Simulation summary

Within HSEsol, SrSnO3 (Pm-3m) (at the lattice parameters of SrRuO3) is found to have a theoretical Eg of 4.3 eV. Experiment gives unstrained SrSnO3 (orthorhombic perovskite, Pnma) a band gap of 4.27 eV (indirect).
VSn3S7Se (P3m1) (-2% biaxial strain in the (0001) plane) was studied in DFT (LDA), where its average DOS within approximately ±0.4 eV of the Fermi level equals 0.279 states/eV per atom, its spin polarization near the Fermi level equals 65.95 % and its highest spin magnetic moment among all atomic sites equals 1.387 μ_B.
ZnVAsO6 (Cm) was studied in PBE0, where its theoretical lowest direct bandgap equals 4.542 eV.
A sheet of BiSbSe2Te was studied in DFT (PBEsol), where its average in-plane Young's modulus Y2D equals 57.62 N/m.